DFT results

With r²SCAN, we obtain for orthorhombic Zr4GeN2 in Cmcm a bulk modulus of 182 GPa.